Relaxed structures from a DFT study of these cases:
- an O vacancy with added S near the interface of amorphous HfO2 on amorphous InGaZnO4
- an O vacancy near the interface of amorphous HfO2 on amorphous InGaZnO4

They can include metastable forms and reference structures, such as a clean host or a free molecule. Learned potentials proposed many of the starting structures, and made any amorphous part.

A periodic cell (Ga20Hf40In20O159SZn20, charge +2), relaxed in r2SCAN:
260
Lattice="11 0 0 0 11 0 0 0 26.3517" pbc="T T T"
O 7.872 1.028 0.051
O 6.06 8.401 0.089
In 1.72 9.339 0.226
O 4.374 5.714 0.447
O 5.181 0.096 0.474
Ga 0.882 4.367 0.725
O 3.433 8.288 0.68
In 9.505 2.191 0.882
O 10.387 5.622 0.885
Zn 5.244 2.031 0.997
O 0.216 7.991 1.129
O 7.626 9.782 1.541
Zn 6.999 7.54 1.588
O 7.195 5.465 1.675
In 4.841 9.595 1.836
In 1.904 1.075 1.923
In 9.708 9.6 1.861
O 0.764 10.322 1.859
O 0.805 2.889 2.007
O 1.846 5.406 1.999
Zn 7.271 0.604 2.077
O 3.687 2.189 2.213
Ga 9.006 5.543 2.234
In 3.635 6.633 2.193
O 6.646 2.449 2.346
O 8.802 7.488 2.314
Ga 0.662 6.815 2.493
O 9.26 0.887 2.638
O 9.243 3.695 2.628
Zn 6.174 4.237 2.823
O 5.362 7.772 2.767
Zn 2.952 3.811 2.887
O 3.223 10.489 2.851
O 2.002 7.854 3.174
O 5.863 10.888 3.423
O 4.529 4.929 3.472
Ga 1.638 9.654 3.578
Zn 4.26 0.988 3.728
O 10.467 5.967 3.652
Zn 8.166 2.487 3.827
In 0.121 3.891 3.784
O 10.352 9.333 3.937
O 1.245 0.671 4.09
O 7.662 6.012 4.496
In 9.133 7.644 4.516
In 10.215 0.424 4.583
O 2.017 4.025 4.598
In 5.81 7.172 4.706
Ga 6.848 10.394 4.866
O 3.719 6.857 5.021
O 7.283 8.658 5.017
O 6.819 3.251 5.065
O 8.203 0.672 5.236
O 10.188 2.679 5.165
O 3.782 1.796 5.42
O 2.129 9.519 5.447
In 3.677 4.818 5.539
Ga 7.286 4.829 5.849
In 2.057 0.674 6.07
Zn 5.494 2.175 6.082
Ga 3.059 8.101 6.147
O 6.021 0.141 6.364
O 5.654 5.582 6.354
O 9.943 7.596 6.468
O 0.01 10.814 6.499
Zn 0.41 8.881 6.73
O 4.78 8.578 6.774
Ga 10.633 3.138 6.893
Ga 7.797 1.006 7.078
O 0.133 4.857 7.298
O 8.398 4.943 7.307
O 1.854 7.564 7.413
Ga 4.913 10.238 7.541
O 1.027 2.015 7.564
O 3.238 4.439 7.602
Ga 9.798 6.157 7.555
Zn 5.706 7.072 7.646
O 9.241 2.198 7.735
O 6.521 2.269 7.768
O 3.2 10.915 7.793
Zn 1.741 5.746 7.995
O 8.547 10.681 8.118
In 10.482 0.501 8.443
Zn 2.32 2.783 8.685
O 7.315 7.319 8.655
In 7.86 3.554 8.861
O 0.649 9.651 8.855
O 5.846 10.508 9.085
Ga 4.359 4.679 9.166
O 4.612 6.562 9.164
In 7.645 9.243 9.236
O 10.397 6.723 9.287
Ga 2.418 10.139 9.294
Zn 5.587 1.483 9.464
O 4.042 2.82 9.569
O 6.186 4.594 9.918
O 2.46 5.624 9.929
O 9.502 4.029 10.01
Ga 10.978 8.361 10.006
O 3.715 9.044 10.011
O 7.245 2.174 10.434
O 2.035 0.388 10.538
O 10.068 0.977 10.49
In 6.387 6.703 10.533
Ga 3.264 7.285 10.467
O 1.431 2.971 10.566
O 9.346 9.043 10.561
Ga 9.746 5.683 10.711
O 1.456 7.999 11.107
O 6.572 8.832 11.062
Ga 5.026 9.928 11.133
O 5.029 0.789 11.279
Ga 1.835 4.614 11.324
In 8.233 0.728 11.46
In 3.249 1.867 11.504
In 10.55 2.863 11.511
O 8.269 6.379 11.533
Zn 6.449 3.461 11.634
Zn 0.559 0.079 11.668
O 0.129 5.136 11.848
O 4.562 6.779 11.792
O 3.387 3.998 12.109
In 8.807 8.379 12.514
O 10.865 9.603 12.691
Ga 4.23 5.383 12.94
O 4.474 9.522 12.868
Ga 1.054 8.152 12.984
O 10.792 1.305 13.062
O 5.941 4.541 13.09
O 7.91 10.577 13.066
O 7.75 2.285 13.16
O 2.634 0.992 13.314
S 8.838 3.57 13.25
O 10.49 7.158 13.337
O 2.228 6.51 13.384
Zn 7.591 5.713 13.538
O 1.061 3.655 13.625
Zn 5.735 8.421 13.687
O 7.386 7.604 13.764
Zn 10.07 10.667 14.047
Hf 0.512 5.515 14.07
Zn 3.322 10.314 14.138
Hf 1.296 1.897 14.496
O 1.907 8.748 14.61
Hf 7.214 0.812 14.758
O 4.276 5.52 14.802
O 5.475 2.156 15.146
Hf 3.104 7.183 15.336
Hf 5.627 4.143 15.392
O 7.41 4.933 15.427
O 4.831 8.2 15.436
O 0.464 0.121 15.507
O 8.745 10.691 15.482
O 10.202 5.613 15.636
O 8.249 2.171 15.836
O 1.702 5.67 15.797
O 5.893 10.729 15.801
O 2.713 2.466 15.908
O 10.917 2.593 15.974
O 3.114 10.677 16.039
Hf 9.114 4.04 16.239
Hf 9.825 0.986 16.626
Hf 4.377 1.137 16.609
Hf 1.271 9.637 16.734
O 7.526 7.698 16.937
O 10.731 8.078 17.037
Hf 5.993 9.006 17.025
O 2.41 7.849 17.144
O 5.446 4.319 17.343
Hf 0.504 6.235 17.361
Hf 1.678 3.198 17.54
O 10.817 4.228 17.663
O 8.272 4.548 17.946
O 10.321 10.446 17.85
O 5.815 1.469 18.031
O 5.12 7.441 18.055
Hf 8.996 8.59 18.148
Hf 6.729 6.048 18.213
O 3.41 2.223 18.31
O 7.511 9.99 18.284
O 9.256 1.847 18.36
O 2.085 10.228 18.394
O 2.035 5.077 18.499
O 4.865 10.019 18.499
O 0.926 1.855 18.736
Hf 3.5 8.481 19.06
Hf 5.2 3.192 19.174
O 10.563 6.123 19.288
O 8.096 7.107 19.294
Hf 9.788 3.654 19.351
Hf 6.26 0.221 19.7
Hf 9.835 0.323 19.714
O 1.659 7.737 19.721
Hf 2.553 0.765 19.759
O 5.804 5.246 19.762
O 9.97 8.983 19.947
O 6.818 2.481 20.183
Hf 1.357 5.74 20.338
O 4.551 1.239 20.392
O 8.619 4.698 20.542
O 2.991 9.885 20.638
O 8.118 0.011 20.691
O 0.588 0.114 20.711
O 0.382 4.006 20.702
O 4.245 7.575 20.7
O 9.723 2.101 20.814
O 4.134 3.796 20.8
Hf 9.246 6.603 20.963
Hf 0.786 9.052 21.087
O 2.265 1.993 21.393
O 5.977 9.922 21.443
Hf 4.643 5.694 21.612
O 0.143 6.996 21.747
Hf 7.471 3.543 21.777
Hf 0.394 2.241 21.928
O 7.926 7.807 21.87
O 2.509 5.875 21.969
Hf 4.111 2.316 22.342
O 6.494 5.212 22.308
Hf 4.186 9.2 22.29
Hf 7.897 9.76 22.355
O 10.077 9.557 22.548
O 2.087 8.633 22.623
O 4.007 0.206 22.85
O 6.136 2.394 22.89
O 8.941 5.617 22.866
O 5.088 7.386 23.121
O 4.146 4.277 23.22
O 8.677 2.915 23.276
O 0.616 0.819 23.479
O 0.4 3.414 23.544
Hf 1.532 6.905 23.458
Hf 7.238 6.732 23.581
O 8.506 0.131 23.955
O 7.267 8.774 24.091
O 3.257 2.116 24.307
Hf 9.683 4.416 24.376
Hf 10.377 10.424 24.372
O 3.944 9.26 24.529
O 6.109 0.293 24.569
Hf 7.295 1.979 24.596
O 0.08 6.018 24.609
O 2.954 6.313 24.703
Hf 4.114 0.237 24.88
O 5.886 5.828 24.897
O 0.595 8.633 24.886
Hf 1.201 2.058 25.04
Hf 4.01 4.339 25.19
O 8.485 6.342 25.266
Hf 4.57 7.411 25.337
O 5.58 3.054 25.724
O 8.255 3.576 25.661
Hf 7.259 10.015 25.786
O 10.77 0.806 25.925
O 10.755 3.349 25.946
Hf 10.154 7.287 25.877
O 9.286 9.261 25.9
O 2.267 3.692 26.026
O 2.373 0.408 26.128
Zn 6.884 4.843 26.235

A periodic cell (Ga20Hf40In20O159SZn20, charge +3, net moment 1 μB), relaxed in r2SCAN:
260
Lattice="11 0 0 0 11 0 0 0 26.3517" pbc="T T T"
O 7.812 0.966 0.097
O 6.028 8.36 0.121
In 1.723 9.315 0.205
O 5.177 0.07 0.446
O 4.344 5.684 0.466
Ga 0.913 4.378 0.711
O 3.405 8.221 0.73
In 9.462 2.207 0.857
O 10.407 5.634 0.942
Zn 5.226 2.029 0.974
O 0.196 8.016 1.098
Zn 6.989 7.504 1.601
O 7.576 9.785 1.583
O 7.179 5.427 1.722
In 4.817 9.574 1.806
In 9.727 9.637 1.826
O 0.785 10.332 1.831
In 1.902 1.079 1.908
O 1.933 5.481 1.894
Zn 7.241 0.616 2.022
O 0.898 2.956 2.043
O 3.702 2.162 2.19
O 6.711 2.446 2.261
Ga 8.998 5.536 2.297
O 8.795 7.505 2.255
Ga 0.641 6.791 2.411
In 3.613 6.701 2.482
O 9.243 0.838 2.587
O 9.258 3.672 2.645
O 5.403 7.802 2.805
Zn 2.928 3.787 2.855
Zn 6.205 4.189 2.948
O 3.228 10.461 2.86
O 1.905 7.861 3.196
O 4.508 4.877 3.438
O 5.898 10.953 3.354
O 10.464 5.976 3.628
Ga 1.594 9.667 3.581
Zn 4.233 0.965 3.723
In 0.129 3.899 3.822
Zn 8.21 2.485 3.881
O 10.361 9.361 3.893
O 1.237 0.679 4.075
O 7.722 6.067 4.476
In 9.193 7.674 4.519
In 10.217 0.424 4.601
O 2.026 4.119 4.56
In 5.878 7.298 4.788
Ga 6.88 10.466 4.82
O 3.739 6.885 4.87
O 6.76 3.353 4.951
O 7.372 8.752 4.96
O 8.197 0.77 5.202
O 10.2 2.676 5.189
O 3.76 1.803 5.379
O 2.121 9.516 5.425
In 3.709 4.846 5.527
Ga 7.312 4.881 5.828
In 2.048 0.672 6.077
Zn 5.451 2.213 6.072
Ga 3.048 8.073 6.069
O 6.004 0.157 6.298
O 5.691 5.682 6.277
O 9.97 7.585 6.461
O 0.001 10.787 6.489
O 4.811 8.534 6.664
Zn 0.441 8.852 6.782
Ga 10.634 3.123 6.944
Ga 7.783 1.022 7.087
O 0.142 4.84 7.317
O 8.406 4.925 7.294
O 1.896 7.498 7.358
O 3.349 4.526 7.55
Ga 4.929 10.2 7.465
O 1.013 1.973 7.589
Ga 9.815 6.147 7.559
O 9.223 2.189 7.748
O 6.503 2.298 7.698
Zn 5.633 7.037 7.703
O 3.206 10.834 7.716
Zn 1.791 5.669 8.019
O 8.519 10.636 8.05
In 10.439 0.456 8.447
O 7.283 7.296 8.64
O 0.655 9.621 8.843
In 7.808 3.562 8.879
Zn 2.169 2.351 9.024
O 5.831 10.475 9.018
Ga 4.275 4.598 9.227
O 4.598 6.518 9.229
In 7.634 9.215 9.234
Ga 2.435 10.089 9.243
O 10.384 6.75 9.27
Zn 5.595 1.453 9.447
O 3.994 2.724 9.551
O 9.441 4.054 10.045
O 6.138 4.51 9.988
O 2.491 5.497 10.003
Ga 10.969 8.376 10.05
O 3.696 8.992 9.982
O 2.117 0.523 10.32
O 7.295 2.066 10.334
O 10.114 0.981 10.481
In 6.381 6.633 10.526
Ga 3.235 7.224 10.497
O 9.334 9.067 10.569
Ga 9.742 5.724 10.701
O 1.384 2.933 10.756
O 6.535 8.801 11.05
O 1.464 7.932 11.08
Ga 4.992 9.887 11.097
O 5.089 0.73 11.27
In 8.268 0.652 11.472
In 10.437 2.896 11.529
Ga 1.835 4.563 11.504
O 8.255 6.421 11.49
Zn 0.72 0.242 11.639
In 3.379 1.854 11.571
Zn 6.621 3.269 11.774
O 0.125 5.234 11.83
O 4.565 6.773 11.866
O 3.502 3.95 12.082
In 8.687 8.363 12.514
O 0.121 9.728 12.608
O 4.332 9.478 12.791
Ga 4.378 5.287 12.921
O 7.529 1.977 13.036
Ga 1.047 8.173 12.976
O 10.773 1.401 13.056
O 8.132 10.4 13.056
O 2.566 0.929 13.249
O 6.047 4.49 13.154
S 9.063 3.919 13.417
O 2.083 6.537 13.419
O 10.414 7.278 13.35
O 1.2 3.763 13.538
Zn 5.555 8.255 13.488
Zn 7.623 5.723 13.635
O 7.244 7.559 13.756
Zn 10.132 10.653 13.956
Hf 0.339 5.539 14.058
Zn 3.257 10.262 14.134
Hf 1.3 1.984 14.427
Hf 7.288 0.833 14.745
O 1.849 8.729 14.688
O 4.218 5.445 14.769
O 5.522 2.16 15.158
Hf 2.99 7.071 15.311
O 4.719 8.123 15.317
Hf 5.625 4.14 15.406
O 0.546 0.166 15.485
O 8.854 10.738 15.464
O 7.351 5.035 15.601
O 10.144 5.72 15.728
O 8.296 2.2 15.838
O 2.75 2.456 15.847
O 1.62 5.57 15.804
O 5.934 10.711 15.772
O 10.978 2.656 15.922
O 3.204 10.62 16.04
Hf 9.1 4.077 16.272
Hf 9.918 1.009 16.604
Hf 4.394 1.145 16.558
Hf 1.263 9.633 16.702
Hf 5.802 8.926 16.819
O 7.465 7.908 16.958
O 2.343 7.775 17.143
O 10.714 8.105 17.075
O 5.388 4.277 17.362
Hf 0.495 6.26 17.377
Hf 1.689 3.232 17.466
O 10.808 4.229 17.657
O 5.018 7.327 17.944
O 10.439 10.474 17.857
O 5.781 1.401 18.04
O 8.254 4.55 18.005
Hf 9 8.662 18.149
Hf 6.692 6.04 18.191
O 9.295 1.903 18.328
O 3.41 2.217 18.263
O 2.194 10.18 18.352
O 2.029 5.068 18.515
O 5.031 9.858 18.532
O 7.9 10.309 18.553
O 0.969 1.865 18.653
Hf 3.483 8.433 19.027
Hf 5.168 3.151 19.129
O 8.069 7.117 19.239
O 10.543 6.048 19.317
Hf 9.783 3.711 19.355
Hf 6.254 0.185 19.731
Hf 9.623 0.346 19.661
Hf 2.493 0.759 19.681
O 1.634 7.709 19.723
O 5.823 5.235 19.768
O 9.931 8.827 20.004
O 6.784 2.452 20.161
Hf 1.342 5.698 20.344
O 4.5 1.205 20.372
O 0.463 0.096 20.633
O 8.614 4.731 20.605
O 2.936 9.86 20.631
O 0.393 3.955 20.728
O 4.235 7.554 20.694
O 9.646 2.127 20.788
O 4.099 3.779 20.753
O 8.049 0.107 20.915
Hf 9.222 6.667 20.931
Hf 0.759 9.05 21.053
O 2.216 1.929 21.373
O 5.926 9.872 21.461
Hf 4.628 5.662 21.573
Hf 7.442 3.509 21.728
O 0.124 6.964 21.765
Hf 0.335 2.166 21.88
O 7.834 7.774 21.895
O 2.503 5.872 21.978
Hf 4.066 2.263 22.264
Hf 4.132 9.173 22.256
O 6.45 5.165 22.365
Hf 7.844 9.742 22.401
O 2.039 8.619 22.629
O 9.999 9.521 22.592
O 3.956 0.173 22.84
O 6.096 2.354 22.872
O 8.918 5.658 22.926
O 4.103 4.236 23.153
O 5.052 7.343 23.167
O 8.621 2.898 23.256
Hf 1.484 6.887 23.44
O 0.585 0.775 23.48
O 0.341 3.354 23.526
Hf 7.203 6.699 23.582
O 8.461 0.103 24.03
O 7.231 8.72 24.138
O 3.239 2.119 24.276
Hf 9.678 4.371 24.332
Hf 10.356 10.394 24.379
O 6.075 0.238 24.528
Hf 7.239 1.941 24.548
O 0.036 6.001 24.629
O 3.874 9.247 24.562
O 2.911 6.274 24.734
Hf 4.078 0.237 24.853
O 0.547 8.619 24.894
Hf 1.162 2.049 25.025
O 5.759 5.745 25.03
Hf 3.999 4.237 25.084
O 8.395 6.297 25.345
Hf 4.48 7.416 25.326
O 5.561 2.978 25.667
O 8.261 3.491 25.66
Hf 7.208 9.984 25.77
O 10.719 0.829 25.93
Hf 10.101 7.261 25.896
O 9.241 9.25 25.948
O 10.758 3.373 25.963
O 2.271 3.665 26.002
O 2.346 0.402 26.105
Zn 7.005 4.843 26.245

A periodic cell (Ga20Hf40In20O159SZn20, charge +3, net moment 1 μB), relaxed in r2SCAN:
260
Lattice="11 0 0 0 11 0 0 0 26.3517" pbc="T T T"
O 7.812 0.988 0.106
O 6.024 8.382 0.141
In 1.719 9.335 0.218
O 5.174 0.089 0.455
O 4.337 5.707 0.478
Ga 0.914 4.397 0.72
O 3.399 8.24 0.738
In 9.463 2.225 0.862
O 10.405 5.654 0.939
Zn 5.221 2.048 0.981
O 0.185 8.034 1.113
Zn 6.968 7.51 1.623
O 7.576 9.81 1.595
O 7.167 5.438 1.734
In 4.813 9.59 1.816
In 9.72 9.65 1.839
O 0.78 10.348 1.844
In 1.898 1.096 1.915
O 1.918 5.495 1.92
Zn 7.238 0.639 2.031
O 0.894 2.971 2.05
O 3.697 2.18 2.201
O 6.705 2.466 2.265
Ga 8.995 5.551 2.277
O 8.776 7.514 2.275
Ga 0.631 6.815 2.43
In 3.605 6.706 2.493
O 9.241 0.864 2.599
O 9.254 3.692 2.633
O 5.383 7.816 2.83
Zn 2.926 3.797 2.884
O 3.228 10.481 2.87
Zn 6.195 4.201 2.97
O 1.905 7.877 3.21
O 5.892 10.974 3.358
O 4.497 4.887 3.468
O 10.445 5.991 3.634
Ga 1.598 9.687 3.591
Zn 4.229 0.987 3.735
In 0.116 3.918 3.818
Zn 8.224 2.501 3.888
O 10.344 9.37 3.906
O 1.236 0.693 4.085
O 7.671 6.084 4.524
In 9.161 7.683 4.528
In 10.215 0.433 4.608
O 2.007 4.112 4.585
In 5.843 7.292 4.816
Ga 6.871 10.472 4.822
O 6.76 3.353 4.949
O 3.712 6.867 4.909
O 7.342 8.755 4.971
O 8.194 0.768 5.21
O 10.164 2.697 5.173
O 3.755 1.839 5.392
O 2.123 9.53 5.435
In 3.664 4.833 5.584
Ga 7.274 4.874 5.855
In 2.051 0.683 6.09
Zn 5.467 2.205 6.066
Ga 3.034 8.082 6.086
O 5.986 0.165 6.292
O 5.635 5.635 6.331
O 9.953 7.599 6.467
O 0.009 10.815 6.497
O 4.804 8.529 6.673
Zn 0.42 8.873 6.79
Ga 10.614 3.142 6.925
Ga 7.797 1.021 7.093
O 0.132 4.856 7.309
O 8.393 4.928 7.302
O 1.878 7.518 7.372
Ga 4.924 10.202 7.467
O 1.017 2.016 7.563
O 3.241 4.465 7.638
Ga 9.796 6.156 7.558
O 6.52 2.303 7.693
Zn 5.646 7.048 7.717
O 3.207 10.845 7.733
O 9.232 2.196 7.754
O 8.549 10.641 8.044
Zn 1.738 5.734 8.094
In 10.466 0.484 8.461
O 7.3 7.304 8.64
Zn 2.257 2.771 8.761
O 0.654 9.623 8.827
In 7.815 3.565 8.892
O 5.859 10.479 8.995
O 4.61 6.52 9.237
In 7.654 9.229 9.23
Ga 4.315 4.629 9.293
O 10.423 6.733 9.265
Ga 2.431 10.104 9.26
Zn 5.602 1.449 9.432
O 4.033 2.744 9.523
O 9.463 4.053 10.033
O 6.171 4.538 10.019
O 2.483 5.549 10.037
Ga 10.982 8.371 10.033
O 3.714 8.991 9.962
O 7.279 2.081 10.339
O 2.061 0.416 10.439
O 10.073 0.968 10.493
In 6.409 6.664 10.544
Ga 3.246 7.251 10.53
O 1.43 2.972 10.63
O 9.35 9.053 10.557
Ga 9.759 5.719 10.706
O 6.547 8.825 11.041
O 1.466 7.981 11.104
Ga 4.99 9.892 11.094
O 5.055 0.73 11.228
In 8.215 0.669 11.495
In 3.305 1.831 11.47
In 10.493 2.871 11.475
Ga 1.859 4.553 11.527
O 8.289 6.443 11.495
Zn 0.625 0.147 11.643
Zn 6.604 3.282 11.789
O 0.137 5.217 11.832
O 4.587 6.786 11.874
O 3.564 3.957 12.011
In 8.765 8.394 12.535
O 0.004 9.673 12.664
O 4.357 9.474 12.794
Ga 4.391 5.287 12.916
O 10.835 1.405 13.04
O 7.495 1.984 13.049
Ga 1.045 8.169 12.999
O 8.139 10.42 13.084
O 6.072 4.522 13.167
O 2.663 0.982 13.282
S 9.117 3.937 13.38
O 2.102 6.536 13.421
O 10.439 7.23 13.373
O 1.284 3.766 13.486
Zn 5.606 8.28 13.496
Zn 7.661 5.744 13.617
O 7.296 7.586 13.749
Zn 10.125 10.708 14
Hf 0.369 5.518 14.067
Zn 3.302 10.291 14.131
Hf 1.36 1.995 14.414
O 1.87 8.747 14.677
Hf 7.301 0.87 14.767
O 4.226 5.451 14.765
O 5.554 2.191 15.191
Hf 3.01 7.085 15.307
O 4.743 8.129 15.318
Hf 5.652 4.17 15.409
O 0.574 0.198 15.488
O 8.869 10.784 15.505
O 7.385 5.061 15.581
O 10.176 5.747 15.738
O 8.339 2.249 15.83
O 1.648 5.571 15.815
O 5.944 10.734 15.776
O 2.783 2.482 15.857
O 0.026 2.703 15.907
O 3.224 10.633 16.043
Hf 9.116 4.122 16.279
Hf 9.96 1.063 16.618
Hf 4.406 1.168 16.568
Hf 1.28 9.657 16.701
Hf 5.808 8.952 16.823
O 7.474 7.94 16.966
O 2.355 7.795 17.138
O 10.73 8.134 17.08
O 5.421 4.321 17.369
Hf 0.513 6.288 17.381
Hf 1.704 3.264 17.458
O 10.822 4.253 17.67
O 10.449 10.506 17.862
O 5.793 1.431 18.05
O 8.266 4.59 18.009
O 5.026 7.357 17.956
Hf 6.698 6.075 18.211
Hf 9.013 8.695 18.151
O 9.304 1.935 18.336
O 3.424 2.251 18.273
O 2.205 10.201 18.355
O 2.042 5.098 18.523
O 5.038 9.888 18.538
O 0.982 1.875 18.623
O 7.908 10.337 18.568
Hf 3.491 8.46 19.034
Hf 5.18 3.183 19.134
O 8.079 7.154 19.249
O 10.552 6.078 19.322
Hf 9.788 3.743 19.362
Hf 6.26 0.211 19.74
Hf 9.626 0.371 19.667
Hf 2.499 0.787 19.68
O 1.641 7.737 19.726
O 5.83 5.27 19.784
O 9.942 8.862 20.008
O 6.792 2.483 20.169
Hf 1.348 5.724 20.347
O 4.508 1.23 20.38
O 0.47 0.127 20.636
O 8.617 4.763 20.611
O 2.94 9.888 20.637
O 0.402 3.978 20.73
O 4.239 7.582 20.703
O 9.653 2.155 20.793
O 4.111 3.804 20.761
O 8.054 0.134 20.928
Hf 9.228 6.697 20.937
Hf 0.768 9.079 21.056
O 2.221 1.957 21.373
O 5.931 9.896 21.47
Hf 4.631 5.689 21.584
Hf 7.449 3.537 21.738
O 0.13 6.993 21.77
Hf 0.341 2.19 21.885
O 7.84 7.8 21.907
O 2.507 5.898 21.984
Hf 4.071 2.287 22.269
Hf 4.135 9.198 22.263
O 6.452 5.188 22.379
Hf 7.846 9.768 22.412
O 2.042 8.646 22.636
O 10 9.547 22.601
O 3.958 0.197 22.848
O 6.1 2.38 22.88
O 8.921 5.68 22.934
O 4.103 4.259 23.161
O 5.053 7.364 23.175
O 8.627 2.919 23.263
Hf 1.488 6.913 23.445
O 0.587 0.799 23.487
O 0.346 3.378 23.532
Hf 7.206 6.722 23.592
O 8.462 0.127 24.041
O 7.226 8.744 24.15
O 3.241 2.143 24.286
Hf 9.681 4.394 24.34
Hf 10.358 10.418 24.387
O 6.075 0.263 24.54
Hf 7.243 1.963 24.555
O 0.038 6.026 24.631
O 3.879 9.269 24.569
O 2.912 6.297 24.742
Hf 4.078 0.259 24.861
O 0.548 8.644 24.904
Hf 1.164 2.073 25.031
O 5.759 5.77 25.042
Hf 3.998 4.26 25.091
Hf 4.48 7.44 25.335
O 8.396 6.319 25.353
O 5.563 3.007 25.68
O 8.262 3.513 25.666
Hf 7.206 10.005 25.783
O 10.721 0.852 25.938
Hf 10.101 7.284 25.898
O 10.76 3.394 25.969
O 2.273 3.688 26.012
O 9.24 9.272 25.956
O 2.346 0.422 26.114
Zn 6.993 4.85 26.255
